DFT results

According to CAM-B3LYP, orthorhombic Li$_{8}$O$_{2}$Br$_{3}$Cl [#38] (remark: doubtful: it includes the strain energy of another functional's geometry) has a ΔH$_{mix}$ relative to Li$_{4}$OBr$_{2}$ (I4/mmm) and Li$_{4}$OCl$_{2}$ (I4/mmm) of 3.021 meV/atom.